Relaxed structures from a DFT study of Co substituting for Ru at the coincidence interface of RuAl(110) with Ti-terminated TiN(111)

They can include metastable forms and reference structures, such as a clean host or a free molecule. Learned potentials proposed many of the starting structures, and made any amorphous part.

A periodic cell (Al78CoN63Ru77Ti84, net moment 0.3 μB), relaxed in r2SCAN with the first 68 atoms held:
303
Lattice="-2.9827 8.4365 0 -17.8964 -4.2182 0 0.049 0.2962 22.4024" pbc="T T T"
N -12.57 -0.913 18.349
N -15.535 -0.338 18.343
N -14.607 4.693 18.337
N -14.542 -3.151 18.364
N -17.485 -2.55 18.403
N -9.612 -1.518 18.416
N -18.515 0.248 18.357
N -7.617 0.705 18.439
N -10.617 1.309 18.4
N -13.598 1.882 18.378
N -16.556 2.457 18.387
N -19.497 3.048 18.406
N -8.658 3.514 18.415
N -11.647 4.104 18.364
N -3.623 5.074 18.389
N -6.622 5.694 18.447
N -4.571 7.875 18.431
N -4.587 0.071 18.464
N -2.596 2.283 18.455
N -5.631 2.909 18.454
N -9.627 6.313 18.472
Ti -12.896 -2.577 19.523
Ti -15.791 -1.997 19.533
Ti -11.995 2.434 19.497
Ti -0.883 2.808 19.515
Ti -14.958 3.036 19.514
Ti -12.997 5.222 19.54
Ti -4.922 6.165 19.546
Ti -7.98 -0.923 19.558
Ti -10.929 -0.317 19.562
Ti -13.887 0.222 19.587
Ti -2.849 0.608 19.623
Ti -16.855 0.752 19.596
Ti -5.904 1.201 19.615
Ti -8.972 1.828 19.593
Ti -3.946 3.429 19.582
Ti -17.883 3.623 19.553
Ti -7.011 4.033 19.61
Ti -10.038 4.619 19.611
Ti -1.94 5.539 19.564
Ti -7.95 6.827 19.589
Ti -2.895 8.449 19.572
Ru -15.34 4.634 21.64
Ru -18.453 4.808 21.649
Ru -12.335 0.42 21.672
Ru -9.36 0.365 21.673
Ru -15.378 0.53 21.69
Ru -18.414 0.641 21.697
Ru -0.652 0.641 21.748
Ru -12.19 4.625 21.726
Ru -3.452 4.836 21.716
Ru -6.486 0.363 21.788
Ru -9.165 4.659 21.817
Ru -6.302 4.822 21.774
Al -10.859 -1.746 21.929
Al -13.932 -1.593 21.899
Al -17.003 -1.483 21.92
Ru -3.638 0.549 21.852
Al -13.752 2.548 21.922
Al -10.732 2.527 21.921
Al -16.845 2.63 21.941
Al -7.798 2.546 21.99
Al -4.996 2.647 22.024
Al -2.088 2.718 21.974
Al -19.919 2.755 21.967
Al -10.791 6.669 22.092
Al -4.99 6.977 22.1
Al -7.888 6.814 22.215
Al -16.955 -3.952 1.534
Ru -15.448 -1.879 1.535
Ru -12.424 -1.935 1.527
Al -16.936 0.246 1.507
Al -13.91 0.187 1.493
Al -10.908 0.156 1.51
Ru -15.4 2.308 1.543
Al -16.918 4.435 1.489
Al -13.889 4.38 1.504
Al -2.033 4.484 1.546
Ru -9.429 -1.962 1.603
Ru -18.444 -1.841 1.589
Al -7.956 0.175 1.603
Al -2.046 0.269 1.625
Ru -12.385 2.272 1.556
Ru -9.414 2.279 1.601
Ru -6.462 2.312 1.647
Ru -18.426 2.361 1.562
Ru -3.511 2.356 1.633
Al -10.885 4.365 1.6
Al -4.966 4.453 1.625
Ru -3.508 6.6 1.638
Al -5.015 0.219 1.679
Al -7.901 4.406 1.665
Ru -9.44 6.494 1.736
Ru -6.46 6.567 1.741
Al -13.925 -1.905 3.646
Ru -18.422 0.224 3.648
Ru -15.426 0.207 3.609
Ru -12.421 0.195 3.616
Ru -18.405 4.438 3.633
Ru -15.414 4.417 3.619
Al -16.924 -1.892 3.682
Al -10.937 -1.914 3.684
Ru -9.443 0.194 3.675
Ru -6.475 0.204 3.747
Ru -0.511 0.23 3.694
Al -19.895 2.335 3.724
Al -16.92 2.321 3.663
Al -13.919 2.306 3.659
Al -10.925 2.306 3.707
Al -2.012 2.33 3.746
Ru -12.43 4.405 3.666
Ru -9.44 4.414 3.735
Ru -3.488 4.445 3.717
Ru -3.493 0.225 3.755
Al -7.951 2.313 3.765
Al -4.977 2.325 3.784
Ru -6.453 4.432 3.756
Al -10.954 6.524 3.78
Al -7.953 6.538 3.84
Al -4.964 6.551 3.811
Al -16.927 0.194 5.709
Al -13.933 0.208 5.679
Al -10.932 0.223 5.734
Al -16.908 4.418 5.733
Ru -18.399 -1.92 5.825
Ru -15.412 -1.916 5.76
Ru -12.428 -1.895 5.766
Ru -9.46 -1.883 5.838
Al -7.964 0.227 5.829
Al -1.986 0.204 5.836
Ru -18.406 2.297 5.809
Ru -15.433 2.312 5.762
Ru -12.446 2.333 5.778
Ru -9.455 2.342 5.847
Al -19.881 4.414 5.771
Al -13.934 4.432 5.751
Al -10.959 4.442 5.808
Al -2.001 4.411 5.802
Al -4.972 0.217 5.869
Ru -6.466 2.332 5.898
Ru -3.481 2.331 5.902
Al -7.965 4.441 5.857
Al -4.957 4.425 5.866
Ru -6.456 6.537 5.911
Ru -3.468 6.509 5.881
Ru -9.464 6.554 5.898
Al -13.891 -1.91 7.834
Ru -15.436 0.177 7.779
Ru -12.448 0.251 7.778
Al -13.987 2.339 7.849
Al -16.864 -1.961 7.889
Al -10.946 -1.865 7.909
Ru -18.412 0.143 7.882
Ru -0.461 0.142 7.925
Ru -9.471 0.273 7.909
Al -16.925 2.287 7.893
Al -11.001 2.38 7.912
Ru -18.38 4.386 7.877
Ru -15.426 4.433 7.867
Co -3.461 4.39 7.939
Ru -12.47 4.468 7.912
Ru -6.474 0.248 7.983
Ru -3.454 0.192 7.983
Al -19.871 2.246 7.968
Al -4.948 2.325 8.021
Al -1.964 2.267 7.977
Al -7.991 2.368 8.007
Ru -6.457 4.435 7.969
Ru -9.495 4.474 7.957
Al -4.938 6.487 8.003
Al -10.974 6.59 8.002
Al -7.972 6.557 8.018
Al -13.953 0.225 9.7
Al -16.86 0.059 9.818
Al -11.045 0.372 9.818
Al -19.751 4.319 9.939
Al -1.956 4.285 9.924
Al -16.844 4.389 9.889
Al -4.965 4.407 9.949
Al -14.037 4.496 9.922
Al -1.849 0.077 9.994
Al -4.921 0.193 10.016
Al -7.986 0.358 9.984
Al -11.105 4.514 9.991
Al -8.079 4.493 9.986
Ru -15.22 -1.948 10.06
Ru -12.369 -1.759 10.123
Ru -15.539 2.216 10.145
Ru -12.673 2.38 10.096
Ru -18.219 -2.041 10.16
Ru -9.49 -1.755 10.241
Ru -18.396 2.192 10.195
Ru -9.645 2.417 10.185
Ru -3.427 6.379 10.185
Ru -6.453 6.504 10.218
Ru -9.5 6.621 10.24
Ru -3.389 2.234 10.25
Ru -6.482 2.416 10.267
Ti -12.953 -2.583 12.297
Ti -16.005 -1.988 12.291
Ti -13.886 0.231 12.324
Ti -11.798 2.436 12.303
Ti -1.042 2.829 12.337
Ti -14.826 3.023 12.304
Ti -17.894 3.629 12.331
Ti -12.866 5.227 12.319
Ti -1.998 5.736 12.343
Ti -4.984 6.304 12.314
Ti -7.949 6.832 12.326
Ti -7.925 -1.065 12.351
Ti -10.874 -0.457 12.355
Ti -3.061 0.617 12.376
Ti -16.913 0.897 12.366
Ti -5.957 1.195 12.39
Ti -8.839 1.831 12.373
Ti -3.955 3.434 12.357
Ti -6.878 4.018 12.396
Ti -9.842 4.621 12.415
Ti -3.06 8.467 12.398
N -14.268 -1.45 13.449
N -12.21 0.742 13.441
N -16.26 -3.662 13.458
N -11.238 -2.085 13.474
N -17.265 -0.816 13.48
N -9.241 0.135 13.497
N -1.369 1.171 13.508
N -15.214 1.362 13.468
N -4.311 1.771 13.545
N -18.215 1.983 13.524
N -10.189 2.951 13.548
N -13.178 3.541 13.497
N -2.338 4.01 13.501
N -16.208 4.147 13.459
N -5.28 4.599 13.521
N -8.238 5.172 13.533
N -11.219 5.746 13.513
N -6.283 -0.47 13.563
N -7.229 2.362 13.574
N -3.322 6.808 13.55
N -6.301 7.393 13.567
Ti -14.588 -3.134 14.642
Ti -17.564 -2.518 14.685
Ti -9.573 -1.545 14.7
Ti -12.573 -0.931 14.673
Ti -15.572 -0.321 14.668
Ti -18.568 0.303 14.698
Ti -7.613 0.675 14.742
Ti -10.568 1.275 14.69
Ti -13.54 1.863 14.656
Ti -2.643 2.298 14.716
Ti -16.534 2.492 14.677
Ti -19.525 3.116 14.705
Ti -11.564 4.093 14.723
Ti -14.567 4.7 14.672
Ti -3.639 5.135 14.712
Ti -6.615 5.709 14.722
Ti -9.575 6.296 14.73
Ti -4.632 7.932 14.744
Ti -4.64 0.085 14.768
Ti -5.605 2.894 14.756
Ti -8.57 3.498 14.763
N -12.906 -2.606 15.906
N -15.884 -2.004 15.921
N -10.921 -0.391 15.933
N -13.902 0.207 15.909
N -16.881 0.807 15.926
N -11.911 2.414 15.933
N -14.894 3.014 15.915
N -17.874 3.626 15.931
N -12.909 5.235 15.935
N -7.933 -0.99 15.979
N -2.971 0.624 15.99
N -5.948 1.225 16.005
N -8.927 1.82 15.977
N -0.977 2.823 15.952
N -3.963 3.431 15.98
N -6.942 4.042 15.998
N -9.925 4.641 15.979
N -1.971 5.638 15.955
N -4.957 6.249 15.985
N -7.934 6.849 16.003
N -2.965 8.452 15.958
Ti -14.213 -1.465 17.144
Ti -13.266 3.557 17.148
Ti -11.24 -2.057 17.171
Ti -17.206 -0.875 17.167
Ti -6.282 -0.45 17.24
Ti -9.281 0.164 17.213
Ti -12.26 0.759 17.182
Ti -1.291 1.14 17.226
Ti -15.222 1.345 17.189
Ti -18.197 1.922 17.197
Ti -7.27 2.356 17.24
Ti -10.272 2.962 17.19
Ti -2.313 3.941 17.206
Ti -16.231 4.163 17.155
Ti -5.304 4.565 17.236
Ti -19.194 4.759 17.192
Ti -11.268 5.781 17.223
Ti -3.27 6.755 17.212
Ti -6.265 7.377 17.245
Ti -4.267 1.754 17.27
Ti -8.296 5.193 17.257

A slab (Al78CoN63Ru77Ti84, net moment 17 μB), relaxed in r2SCAN with the first 68 atoms held:
303
Lattice="-2.9827 8.4365 0 -17.8964 -4.2182 0 0 0 33.09" pbc="T T F"
N -14.542 -3.151 12.512
N -12.57 -0.913 12.497
N -15.535 -0.338 12.491
N -18.515 0.248 12.505
N -10.617 1.309 12.548
N -13.598 1.882 12.526
N -16.556 2.457 12.535
N -11.647 4.104 12.512
N -14.607 4.693 12.485
N -3.623 5.074 12.537
N -17.485 -2.55 12.551
N -9.612 -1.518 12.564
N -4.587 0.071 12.612
N -7.617 0.705 12.587
N -2.596 2.283 12.603
N -5.631 2.909 12.602
N -19.497 3.048 12.554
N -8.658 3.514 12.564
N -6.622 5.694 12.595
N -9.627 6.313 12.62
N -4.571 7.875 12.579
Ti -11.995 2.434 13.645
Ti -12.896 -2.577 13.671
Ti -15.791 -1.997 13.681
Ti -18.78 -1.41 13.663
Ti -7.98 -0.923 13.706
Ti -10.929 -0.317 13.71
Ti -13.887 0.222 13.735
Ti -16.855 0.752 13.744
Ti -19.837 1.321 13.712
Ti -8.972 1.828 13.741
Ti -14.958 3.036 13.662
Ti -3.946 3.429 13.73
Ti -17.883 3.623 13.701
Ti -20.792 4.231 13.72
Ti -12.997 5.222 13.688
Ti -4.922 6.165 13.694
Ti -7.95 6.827 13.738
Ti -2.849 0.608 13.771
Ti -5.904 1.201 13.764
Ti -7.011 4.033 13.758
Ti -10.038 4.619 13.76
Ru -15.47 -3.628 15.797
Ru -12.335 0.42 15.821
Ru -9.36 0.365 15.821
Ru -15.378 0.53 15.838
Ru -18.414 0.641 15.845
Ru -15.34 4.634 15.788
Ru -6.486 0.363 15.936
Ru -0.652 0.641 15.897
Ru -12.19 4.625 15.875
Ru -6.302 4.822 15.922
Ru -3.452 4.836 15.864
Al -13.932 -1.593 16.047
Ru -3.638 0.549 16
Ru -9.165 4.659 15.965
Al -10.859 -1.746 16.077
Al -17.003 -1.483 16.068
Al -13.752 2.548 16.07
Al -10.732 2.527 16.069
Al -7.798 2.546 16.138
Al -16.845 2.63 16.089
Al -2.088 2.718 16.123
Al -19.919 2.755 16.115
Al -7.808 -1.767 16.24
Al -4.996 2.647 16.172
Al -4.99 6.977 16.248
Al -7.888 6.814 16.363
Ti -17.89 -4.203 6.53
Ti -12.9 -2.586 6.5
Ti -15.892 -1.993 6.507
Ti -18.882 -1.392 6.531
Ti -7.923 -0.965 6.541
Ti -10.908 -0.364 6.515
Ti -13.898 0.226 6.501
Ti -16.889 0.819 6.508
Ti -19.877 1.419 6.528
Ti -8.919 1.845 6.538
Ti -11.901 2.445 6.516
Ti -14.89 3.04 6.504
Ti -17.882 3.633 6.511
Ti -9.914 4.658 6.541
Ti -12.895 5.257 6.517
Ti -4.961 6.247 6.55
Ti -2.974 0.623 6.551
Ti -5.944 1.236 6.554
Ti -3.969 3.437 6.551
Ti -6.941 4.049 6.556
Ti -7.932 6.863 6.556
N -16.224 -3.674 7.629
N -11.242 -2.048 7.623
N -14.23 -1.455 7.616
N -17.218 -0.861 7.63
N -9.254 0.165 7.648
N -12.239 0.762 7.623
N -15.228 1.354 7.615
N -18.214 1.952 7.63
N -10.25 2.979 7.647
N -13.235 3.575 7.622
N -16.222 4.166 7.615
N -11.243 5.792 7.648
N -6.275 -0.438 7.674
N -1.311 1.149 7.656
N -4.291 1.76 7.676
N -7.271 2.373 7.672
N -2.307 3.96 7.653
N -5.289 4.572 7.675
N -8.266 5.185 7.672
N -3.3 6.775 7.656
N -6.281 7.387 7.677
Ti -14.565 -3.139 8.823
Ti -17.542 -2.546 8.846
Ti -9.59 -1.515 8.845
Ti -12.573 -0.921 8.824
Ti -15.559 -0.326 8.828
Ti -18.543 0.272 8.846
Ti -10.586 1.294 8.848
Ti -13.571 1.888 8.825
Ti -16.552 2.481 8.828
Ti -19.532 3.083 8.848
Ti -14.569 4.705 8.826
Ti -4.623 0.086 8.899
Ti -7.605 0.695 8.877
Ti -2.628 2.278 8.875
Ti -5.613 2.891 8.889
Ti -8.599 3.507 8.881
Ti -11.586 4.111 8.85
Ti -3.628 5.094 8.871
Ti -6.613 5.707 8.886
Ti -9.594 6.317 8.874
Ti -4.621 7.908 8.875
N -12.906 -2.599 10.071
N -15.878 -2.01 10.081
N -18.864 -1.41 10.103
N -7.937 -0.978 10.125
N -10.921 -0.377 10.089
N -13.901 0.212 10.071
N -2.961 0.61 10.137
N -16.877 0.803 10.078
N -5.95 1.226 10.148
N -19.859 1.403 10.101
N -8.936 1.835 10.119
N -11.922 2.432 10.083
N -14.906 3.019 10.069
N -3.962 3.416 10.127
N -17.876 3.614 10.081
N -6.954 4.036 10.137
N -20.851 4.217 10.106
N -9.935 4.65 10.119
N -12.913 5.249 10.086
N -4.95 6.236 10.129
N -7.938 6.85 10.146
Ti -16.206 -3.687 11.35
Ti -11.242 -2.051 11.326
Ti -14.215 -1.461 11.312
Ti -17.205 -0.879 11.325
Ti -12.26 0.762 11.333
Ti -15.223 1.345 11.343
Ti -10.28 2.971 11.347
Ti -13.266 3.564 11.31
Ti -16.227 4.158 11.315
Ti -6.28 -0.448 11.389
Ti -9.279 0.17 11.362
Ti -1.287 1.131 11.378
Ti -4.27 1.754 11.418
Ti -18.197 1.917 11.35
Ti -7.277 2.36 11.392
Ti -2.309 3.938 11.36
Ti -5.303 4.562 11.386
Ti -8.296 5.195 11.406
Ti -11.267 5.785 11.373
Ti -3.272 6.752 11.365
Ti -6.266 7.378 11.399
Al -16.866 4.732 18.047
Al -16.899 -3.65 18.087
Ru -15.394 -1.577 18.089
Ru -12.378 -1.64 18.079
Ru -18.388 -1.537 18.135
Al -10.867 0.449 18.072
Al -16.878 0.546 18.072
Al -13.859 0.484 18.061
Ru -15.347 2.604 18.097
Ru -12.338 2.562 18.105
Ru -9.369 2.567 18.145
Ru -18.371 2.663 18.113
Al -13.844 4.673 18.062
Al -1.973 4.784 18.1
Ru -9.386 -1.673 18.152
Al -7.918 0.464 18.154
Al -4.97 0.513 18.223
Al -1.991 0.569 18.171
Ru -6.416 2.605 18.186
Ru -3.46 2.655 18.174
Al -10.842 4.656 18.151
Al -7.855 4.699 18.209
Al -4.912 4.752 18.168
Ru -3.454 6.902 18.183
Ru -9.395 6.783 18.278
Ru -6.41 6.863 18.28
Al -16.862 -1.581 20.232
Al -13.875 -1.605 20.205
Al -10.9 -1.628 20.235
Ru -18.354 0.533 20.219
Ru -15.365 0.51 20.199
Ru -12.377 0.485 20.204
Ru -9.411 0.479 20.241
Ru -0.454 0.542 20.245
Al -16.855 2.625 20.217
Al -13.863 2.598 20.216
Al -10.885 2.591 20.25
Ru -18.351 4.743 20.2
Ru -15.365 4.713 20.19
Ru -12.384 4.692 20.226
Al -7.934 -1.628 20.316
Ru -6.436 0.494 20.289
Ru -3.441 0.527 20.293
Al -19.837 2.643 20.263
Al -7.913 2.599 20.29
Al -4.929 2.623 20.298
Al -1.952 2.641 20.271
Ru -9.394 4.699 20.28
Ru -6.405 4.725 20.292
Ru -3.43 4.749 20.259
Al -4.911 6.855 20.334
Al -7.906 6.831 20.36
Al -16.848 -3.696 22.337
Ru -15.356 -1.595 22.336
Ru -12.388 -1.599 22.347
Al -16.852 0.513 22.322
Al -13.867 0.502 22.319
Al -10.908 0.496 22.347
Ru -15.36 2.61 22.332
Al -16.852 4.726 22.313
Al -13.881 4.712 22.324
Ru -18.345 -1.589 22.362
Ru -9.424 -1.614 22.378
Al -7.929 0.496 22.376
Al -4.933 0.506 22.39
Al -1.936 0.519 22.374
Ru -18.341 2.626 22.353
Ru -12.387 2.591 22.356
Ru -9.412 2.605 22.382
Ru -6.421 2.614 22.402
Ru -3.434 2.623 22.394
Al -10.907 4.711 22.358
Al -7.911 4.72 22.388
Al -4.916 4.733 22.385
Al -1.937 4.736 22.355
Ru -9.413 6.824 22.416
Ru -6.412 6.838 22.425
Ru -3.421 6.848 22.396
Al -16.845 -1.593 24.447
Al -13.861 -1.587 24.437
Ru -18.339 0.513 24.442
Ru -15.34 0.508 24.418
Co -12.391 0.503 24.424
Al -16.845 2.618 24.443
Al -13.87 2.601 24.438
Ru -18.337 4.733 24.433
Ru -15.366 4.729 24.426
Ru -12.398 4.711 24.445
Al -10.916 -1.593 24.457
Al -7.932 -1.607 24.489
Ru -9.437 0.502 24.454
Ru -6.426 0.504 24.477
Ru -3.431 0.511 24.479
Ru -0.44 0.518 24.459
Al -19.825 2.623 24.476
Al -10.917 2.596 24.461
Al -7.921 2.609 24.489
Al -4.925 2.616 24.498
Al -1.935 2.622 24.477
Ru -9.415 4.715 24.471
Ru -6.418 4.721 24.483
Ru -3.425 4.729 24.471
Al -7.915 6.831 24.51
Al -4.916 6.838 24.505
Al -16.835 -3.711 26.536
Ru -15.354 -1.599 26.533
Ru -12.394 -1.581 26.523
Al -16.84 0.506 26.517
Al -13.864 0.506 26.486
Al -10.928 0.508 26.504
Al -7.931 0.509 26.548
Ru -15.359 2.612 26.534
Ru -12.4 2.595 26.528
Al -16.845 4.727 26.522
Al -13.888 4.728 26.526
Al -10.921 4.726 26.545
Al -1.922 4.727 26.544
Ru -18.332 -1.601 26.558
Ru -9.426 -1.598 26.562
Al -4.93 0.504 26.56
Al -1.929 0.503 26.554
Ru -18.326 2.619 26.554
Ru -9.425 2.613 26.562
Ru -6.423 2.616 26.585
Ru -3.424 2.617 26.58
Al -7.923 4.724 26.56
Al -4.917 4.728 26.561
Ru -9.419 6.832 26.584
Ru -6.416 6.834 26.592
Ru -3.415 6.837 26.58

A slab (Al78CoN63Ru77Ti84, net moment 16.9 μB), relaxed in r2SCAN with the first 68 atoms held:
303
Lattice="-2.9827 8.4365 0 -17.8964 -4.2182 0 0 0 33.09" pbc="T T F"
N -14.542 -3.151 12.512
N -12.57 -0.913 12.497
N -15.535 -0.338 12.491
N -18.515 0.248 12.505
N -10.617 1.309 12.548
N -13.598 1.882 12.526
N -16.556 2.457 12.535
N -11.647 4.104 12.512
N -14.607 4.693 12.485
N -3.623 5.074 12.537
N -17.485 -2.55 12.551
N -9.612 -1.518 12.564
N -4.587 0.071 12.612
N -7.617 0.705 12.587
N -2.596 2.283 12.603
N -5.631 2.909 12.602
N -19.497 3.048 12.554
N -8.658 3.514 12.564
N -6.622 5.694 12.595
N -9.627 6.313 12.62
N -4.571 7.875 12.579
Ti -11.995 2.434 13.645
Ti -12.896 -2.577 13.671
Ti -15.791 -1.997 13.681
Ti -18.78 -1.41 13.663
Ti -7.98 -0.923 13.706
Ti -10.929 -0.317 13.71
Ti -13.887 0.222 13.735
Ti -16.855 0.752 13.744
Ti -19.837 1.321 13.712
Ti -8.972 1.828 13.741
Ti -14.958 3.036 13.662
Ti -3.946 3.429 13.73
Ti -17.883 3.623 13.701
Ti -20.792 4.231 13.72
Ti -12.997 5.222 13.688
Ti -4.922 6.165 13.694
Ti -7.95 6.827 13.738
Ti -2.849 0.608 13.771
Ti -5.904 1.201 13.764
Ti -7.011 4.033 13.758
Ti -10.038 4.619 13.76
Ru -15.47 -3.628 15.797
Ru -12.335 0.42 15.821
Ru -9.36 0.365 15.821
Ru -15.378 0.53 15.838
Ru -18.414 0.641 15.845
Ru -15.34 4.634 15.788
Ru -6.486 0.363 15.936
Ru -0.652 0.641 15.897
Ru -12.19 4.625 15.875
Ru -6.302 4.822 15.922
Ru -3.452 4.836 15.864
Al -13.932 -1.593 16.047
Ru -3.638 0.549 16
Ru -9.165 4.659 15.965
Al -10.859 -1.746 16.077
Al -17.003 -1.483 16.068
Al -13.752 2.548 16.07
Al -10.732 2.527 16.069
Al -7.798 2.546 16.138
Al -16.845 2.63 16.089
Al -2.088 2.718 16.123
Al -19.919 2.755 16.115
Al -7.808 -1.767 16.24
Al -4.996 2.647 16.172
Al -4.99 6.977 16.248
Al -7.888 6.814 16.363
Ti -17.89 -4.203 6.53
Ti -12.9 -2.586 6.501
Ti -15.892 -1.992 6.508
Ti -18.881 -1.392 6.531
Ti -7.923 -0.965 6.541
Ti -10.908 -0.364 6.515
Ti -13.898 0.226 6.502
Ti -16.889 0.818 6.508
Ti -19.877 1.419 6.528
Ti -8.919 1.845 6.538
Ti -11.9 2.445 6.516
Ti -14.89 3.041 6.504
Ti -17.882 3.633 6.511
Ti -9.914 4.658 6.541
Ti -12.896 5.257 6.517
Ti -4.96 6.248 6.55
Ti -2.974 0.623 6.551
Ti -5.944 1.236 6.555
Ti -3.969 3.437 6.551
Ti -6.941 4.049 6.556
Ti -7.932 6.863 6.556
N -16.224 -3.674 7.629
N -11.242 -2.048 7.623
N -14.23 -1.455 7.616
N -17.218 -0.861 7.63
N -9.254 0.165 7.648
N -12.239 0.762 7.623
N -15.228 1.355 7.615
N -18.214 1.952 7.63
N -10.25 2.979 7.647
N -13.235 3.574 7.622
N -16.222 4.166 7.616
N -11.243 5.792 7.648
N -6.276 -0.438 7.674
N -1.311 1.149 7.656
N -4.291 1.76 7.676
N -7.271 2.373 7.672
N -2.307 3.96 7.653
N -5.289 4.572 7.675
N -8.266 5.185 7.672
N -3.3 6.775 7.656
N -6.281 7.387 7.677
Ti -14.565 -3.139 8.823
Ti -17.542 -2.546 8.846
Ti -9.59 -1.515 8.845
Ti -12.573 -0.921 8.824
Ti -15.559 -0.326 8.828
Ti -18.543 0.272 8.846
Ti -10.586 1.294 8.848
Ti -13.571 1.888 8.825
Ti -16.552 2.481 8.828
Ti -19.532 3.083 8.848
Ti -14.569 4.705 8.827
Ti -4.623 0.086 8.899
Ti -7.605 0.695 8.877
Ti -2.628 2.278 8.875
Ti -5.613 2.891 8.889
Ti -8.599 3.507 8.881
Ti -11.586 4.111 8.85
Ti -3.628 5.094 8.871
Ti -6.613 5.707 8.886
Ti -9.594 6.317 8.874
Ti -4.621 7.908 8.875
N -12.906 -2.599 10.072
N -15.878 -2.01 10.081
N -18.864 -1.41 10.103
N -7.937 -0.978 10.125
N -10.921 -0.377 10.089
N -13.901 0.212 10.071
N -2.961 0.61 10.137
N -16.877 0.803 10.078
N -5.95 1.226 10.148
N -19.859 1.403 10.101
N -8.936 1.835 10.119
N -11.922 2.431 10.083
N -14.906 3.019 10.069
N -3.962 3.416 10.127
N -17.876 3.614 10.081
N -6.954 4.036 10.137
N -20.852 4.217 10.106
N -9.935 4.65 10.119
N -12.913 5.249 10.086
N -4.95 6.236 10.129
N -7.938 6.85 10.146
Ti -16.206 -3.687 11.349
Ti -11.242 -2.051 11.326
Ti -14.215 -1.461 11.312
Ti -17.205 -0.879 11.325
Ti -12.26 0.762 11.333
Ti -15.223 1.345 11.343
Ti -10.279 2.971 11.347
Ti -13.266 3.564 11.31
Ti -16.227 4.158 11.315
Ti -6.28 -0.448 11.389
Ti -9.279 0.17 11.362
Ti -1.287 1.131 11.378
Ti -4.27 1.754 11.418
Ti -18.197 1.917 11.35
Ti -7.277 2.36 11.392
Ti -2.309 3.938 11.36
Ti -5.303 4.562 11.386
Ti -8.296 5.195 11.407
Ti -11.267 5.785 11.373
Ti -3.272 6.752 11.365
Ti -6.266 7.378 11.399
Al -16.897 -3.651 18.09
Ru -15.394 -1.578 18.088
Ru -12.378 -1.641 18.081
Ru -18.388 -1.536 18.135
Al -10.868 0.449 18.074
Al -16.877 0.545 18.074
Al -13.861 0.483 18.064
Ru -15.347 2.603 18.095
Ru -12.34 2.56 18.108
Ru -9.367 2.567 18.142
Ru -18.369 2.665 18.113
Al -16.866 4.732 18.051
Al -13.845 4.673 18.063
Al -1.972 4.785 18.1
Ru -9.387 -1.673 18.152
Al -7.917 0.463 18.152
Al -4.97 0.513 18.221
Al -1.992 0.569 18.169
Ru -6.415 2.605 18.186
Ru -3.46 2.655 18.174
Al -10.843 4.656 18.151
Al -7.853 4.699 18.208
Al -4.913 4.752 18.167
Ru -3.456 6.902 18.18
Ru -9.395 6.783 18.277
Ru -6.409 6.863 18.28
Al -16.859 -1.581 20.234
Al -13.877 -1.605 20.212
Al -10.903 -1.628 20.24
Ru -18.354 0.533 20.22
Ru -15.367 0.508 20.201
Ru -12.379 0.482 20.207
Ru -9.406 0.476 20.24
Ru -0.457 0.544 20.243
Al -19.847 2.646 20.25
Al -16.85 2.626 20.218
Al -13.871 2.596 20.219
Al -10.873 2.588 20.238
Ru -18.35 4.746 20.206
Ru -15.364 4.715 20.194
Ru -12.386 4.69 20.229
Al -7.931 -1.63 20.315
Ru -6.435 0.493 20.288
Ru -3.44 0.527 20.292
Al -7.912 2.598 20.291
Al -4.931 2.622 20.299
Al -1.952 2.642 20.272
Ru -9.391 4.699 20.279
Ru -6.404 4.725 20.292
Ru -3.431 4.748 20.257
Al -4.91 6.855 20.336
Al -7.903 6.831 20.36
Al -16.853 -3.692 22.337
Ru -15.359 -1.593 22.346
Al -16.847 0.515 22.333
Al -13.88 0.505 22.328
Al -10.897 0.489 22.34
Ru -18.365 2.623 22.327
Ru -15.365 2.612 22.343
Ru -12.363 2.605 22.323
Al -16.85 4.721 22.328
Al -13.889 4.71 22.338
Ru -18.344 -1.589 22.36
Ru -12.393 -1.615 22.35
Ru -9.419 -1.618 22.378
Al -7.926 0.495 22.375
Al -4.932 0.506 22.386
Al -1.935 0.519 22.372
Ru -9.406 2.606 22.388
Ru -6.422 2.614 22.407
Ru -3.438 2.62 22.393
Al -10.897 4.717 22.357
Al -7.909 4.721 22.388
Al -4.915 4.732 22.384
Al -1.942 4.729 22.352
Ru -9.407 6.828 22.414
Ru -6.409 6.839 22.428
Ru -3.42 6.847 22.401
Ru -18.348 0.499 24.437
Ru -12.386 0.488 24.43
Al -16.933 2.618 24.369
Al -13.796 2.609 24.366
Ru -18.348 4.741 24.43
Ru -12.385 4.727 24.441
Al -16.85 -1.593 24.456
Al -13.876 -1.604 24.465
Al -10.905 -1.615 24.47
Al -7.92 -1.603 24.488
Ru -9.413 0.501 24.46
Ru -6.423 0.507 24.475
Ru -3.434 0.509 24.474
Ru -0.443 0.514 24.458
Ru -15.366 0.554 24.507
Al -19.818 2.621 24.494
Al -10.911 2.609 24.486
Al -7.922 2.614 24.507
Al -4.924 2.617 24.503
Al -1.939 2.614 24.472
Ru -15.368 4.672 24.513
Ru -9.41 4.719 24.471
Ru -6.416 4.723 24.479
Ru -3.425 4.726 24.47
Al -7.914 6.831 24.515
Al -4.91 6.835 24.518
Co -15.367 2.616 26.332
Al -16.838 -3.732 26.54
Al -16.911 0.449 26.541
Al -13.839 0.442 26.544
Al -10.914 0.523 26.542
Ru -18.247 2.621 26.546
Ru -12.483 2.608 26.544
Al -10.921 4.714 26.547
Al -1.913 4.737 26.546
Al -16.898 4.789 26.547
Al -13.823 4.782 26.546
Ru -18.358 -1.63 26.562
Ru -15.388 -1.6 26.561
Ru -12.371 -1.608 26.567
Ru -9.397 -1.577 26.573
Al -7.915 0.527 26.552
Al -4.927 0.504 26.561
Al -1.94 0.481 26.55
Ru -9.427 2.619 26.587
Ru -6.418 2.622 26.59
Ru -3.415 2.614 26.579
Al -7.923 4.726 26.558
Al -4.911 4.725 26.559
Ru -9.422 6.834 26.587
Ru -6.417 6.826 26.596
Ru -3.407 6.83 26.592
